Computed values

Task: estimate the HSE06 hybrid DFT result for NiRu2Y3 [P4/mmm, No. 123] (+1% biaxial strain parallel to (110)).
Answer: density of states N(E) averaged over approximately EF ± 0.2 eV 0.340 states/eV per atom, E(ε) − E(0) 2.346 meV atom⁻¹ and direction-averaged in-plane stress σip (positive for tension) 1.874 GPa

Task: estimate the PET-OMAD-S (machine-learned potential) result for VMo [Cmm2].
Answer: volume per atom 14.1 Å^3/atom

Task: estimate the PET-OMat-S (machine-learned potential) result for ZnMg6O7 [R-3m, No. 166] (remark: without LO-TO splitting).
Answer: top zone-centre optical mode 660 cm-1

Task: estimate the r2SCAN meta-GGA result for B1 HfC.
Answer: density of states N(E) averaged over approximately EF ± 0.2 eV 0.121 states/eV per atom